First-principles data

[r2SCAN] LuSc2WRu4 in Fd-3m: energy above competing phases = -2 meV/atom, states at Fermi level = 0.30 per eV per atom
[r2SCAN] Ta-Ag-Al compound TaAgAl in P2/m, No. 10, (001) face: work function = 4.4 eV
[r2SCAN+U] WO3 in Pmn21: shear modulus = 63 GPa, Young's modulus = 163 GPa
[r2SCAN] Sc-Al compound Sc₇Al in P3̄m1, No. 164: formation energy = -0.1 eV/atom
[r2SCAN+rVV10] Nd₃AsSe₃ in R3c, No. 161: density = 7.00 g/cm³, energy above competing phases = 5 meV/atom
[r2SCAN] calcium hafnium oxide CaHfO₃ in Im3̄, No. 204: net magnetic moment = 0.0 μB/atom
[r2SCAN] hexagonal MoSi₂, no spin: density = 6.33 g/cm³, cohesive energy = 5.43 eV/atom; vs experiment: MoSi2 (C40, hexagonal, P6222): density = 6.29 g/cm³ (X-ray)
[r2SCAN+rVV10] Ga₂Li₂Ge₂Si₈Se₂S in P3̄m1, No. 164: density = 3.35 g/cm³, cohesive energy = 4.18 eV/atom